First-principles data

According to HSE06, ScTaFeGe₂ (C2/m) has a formation energy of -0.28 eV/atom. At the HSE06 level, TaPdNi₂ (P4/mmm) (remark: doubtful: it includes the strain energy of another functional's geometry) shows a formation energy of -0.18 eV/atom. At the r2SCAN+D3(BJ) level, C₂₈H₁₄Br₂N₄ (P1̄) shows a formation energy of 0.04 eV/atom. At the SevenNet-l3i5 (machine-learned potential) level, In₃GaAl₂As₆ (Cm) shows a formation energy of -0.34 eV/atom. According to r²SCAN, CaMg₃Hf₄Co₆ (Pm) has a formation energy of 0.13 eV/atom. According to r²SCAN, ThSi2-type BaGe2 (I41/amd) has a formation energy of -0.58 eV/atom. According to r²SCAN, Zn₂GeTe₄ (I4̄2m) has a formation energy of -0.33 eV/atom. According to PBEsol, YCrPd₆ (P4/mmm) (remark: not the ground state) has a formation energy of -0.42 eV/atom.